Compound  Symmetry  Method  Calculated energy band gap [eV]  experimental value
Ti2AlN  R-3m  HSEsol  0.0  Ti2AlN (MAX phase, P63/mmc): band gap 0 eV (a metal, no gap)